Q: What does PBEsol ΔSCF on r2SCAN+rVV10 geometries give for a surface Mo atom (bonded to H and 10 Mo, and to Si of the adsorbate; level with the adsorbate-free surface's top heavy atom; one of 3 alike) beside intact adsorbed SiH4 on Mo(110) (clean surface) (coverage 0.89 per nm²) (remark: its lab check passed, but had no case like this; partly dissociated, with a bond stretched by over 18%; at best metastable, as a reacted form is lower)?
A: The Fermi-referenced Mo 3d5/2 XPS binding energy calibrated to a single measured peak is 227.65 eV and the Mo 3d5/2 BE shift from the substrate signal is -0.25 eV.